WO2Cl + SiH3Cl abstraction channel of the gas-phase WO2Cl2 + SiH3 reaction; ωB97X-D3(BJ); Hirshfeld partial charge on the W atom of the first product: 0.77 e; r(Si–Cl) for the bond formed in the second product: 2.05 Å; BO_Mayer(Si–Cl) of the new bond in product 2: 1.13; Si Hirshfeld charge (product 2): 0.34 e